Crystal & Symmetry & Functional & Formation energy [eV/atom] \\
\hline
trigonal ZnPbMgSe$_{3}$ & P3m1 & PBEsol & -0.67 \\
triclinic GaAlZn$_{2}$Ag$_{2}$S$_{6}$ & P1 & PBEsol & -0.69 \\
hexagonal ordered MgTe$_{0.75}$Se$_{0.25}$ & P6$_{3}$mc & r2SCAN & -1.15 \\
tetragonal PbZnCuAgSe$_{4}$ & I$\bar{4}$ & PBEsol & -0.26 \\